DFT results

- CuAuCdSnTe4 (I-4): optB88-vdW energy of formation -0.07 eV per atom
- Rb4HCl2Br (P2/m), +1% uniaxial strain along [100]: PET-OMAD-S (machine-learned potential) (remark: without LO-TO splitting) top optical phonon 454 cm⁻¹
- Cd4Zn2Al (I4/mmm): DFT (r2SCAN) density of states within about 0.2 eV of the Fermi level 0.341 states/eV per atom
- Mg2PbSe4Zn (I-42m): DFT (r2SCAN) mean electron mass 0.54 electron masses
- K2NiF4-type Ba2O4Zr: HSE06+BSE refractive index at 589 nm with excitons 2.167
- Co9Ta2Ti (P-3m1), +3% biaxial strain in (0001), no Poisson relaxation: DFT (r2SCAN) lowest optical phonon at the zone centre (negative if imaginary) 97.21 cm⁻¹
- MgMo2O4 (Fd-3m), P = 6 GPa: DFT (PBEsol) density of states within about 0.4 eV of the Fermi level 0.450 states/eV per atom
- AgCl6GeK (F-43m): r2SCAN+rVV10 (remark: doubtful) hole mass (harmonic mean over directions) 1.340 m_e
- AsBiLu2 (R-3m), biaxial ε∥ = -1.2%, (0001) plane: PBEsol+D3 calculated band gap 0.00 eV
- CGa2Ti6 (P4/mmm), under uniaxial strain of -2% in the [001] direction: LAK density of states within about 0.2 eV of the Fermi level 0.944 states/eV per atom
- SnTaTi2 (P4/mmm): hybrid DFT (HSE06) calculated band gap 0.00 eV
- BiF6HgNa (P3): DFT (r2SCAN) energy of formation -2.39 eV per atom
- LuAlTa2O8 (P2/m), on the lattice of ScAlTa2O8: hybrid DFT (HSE06) calculated smallest direct gap 3.986 eV
- Ta3Pt (Pm-3n): MACE-MPA-0 (machine-learned potential) volume 17.1 Å³ per atom
- In2Ga2PAs3 (Pmm2): hybrid DFT (HSE06) calculated smallest direct gap 0.825 eV
- ScB3N4 (Pm): AM05 calculated band gap 0.69 eV
- WPt2Cu (P4/mmm): LAK density of states within about 0.2 eV of the Fermi level 0.430 states/eV per atom, mean Fermi velocity 5.825 10⁵ m/s
- AlCaGaZn2 (Imm2), using the LaZn2GaAl cell parameters: rMS-RPBEl density of states within about 0.2 eV of the Fermi level 0.318 states/eV per atom
- HfIr2Mg (Fm-3m): optB88-vdW volume 16.3 Å³ per atom
- AlBTe4Zn (I-4): hybrid DFT (HSE06) volume 28.3 Å³ per atom
- CdCsLiTe2 (I-4m2): PET-OMat-S (machine-learned potential) elastic constant C44 7.73 GPa, Poisson's ratio (Hill average) 0.265, longitudinal speed of sound in a polycrystal 2.458 km/s, transverse speed of sound in a polycrystal 1.391 km/s, elastic Debye temperature 140.3 K
- ordered Mg0.8Zn0.2O (I4/m): rigid-ion Morse (force field) shear modulus (Hill average) 103.2 GPa, Young's modulus (Hill average) 258.1 GPa, elastic constant C11 305.1 GPa, elastic constant C12 104.2 GPa, elastic constant C13 108.5 GPa, elastic constant C33 298.5 GPa
- Pd2VW (Cmmm): WC density of states within about 0.2 eV of the Fermi level 0.903 states/eV per atom, mean Fermi velocity 3.538 10⁵ m/s
- Br2CsFSn (P21/m): hybrid DFT (HSE06) (remark: without LO-TO splitting) top optical phonon 449 cm⁻¹